At the r2SCAN level, rhombohedral In4B (space group R-3, rhombohedral) shows a computed band gap of 0.00 eV.
At the HSE06 level, monoclinic CrVSiO4F (space group C2/c, monoclinic) shows a computed band gap of 0.00 eV.
According to r2SCAN+rVV10, Na2NbSe3 (space group P-1) has a computed band gap of 0.06 eV.
According to r2SCAN+U+rVV10, orthorhombic Zn2Sb2O5 (space group Pbam, orthorhombic) (spin polarization neglected) has a computed band gap of 2.56 eV.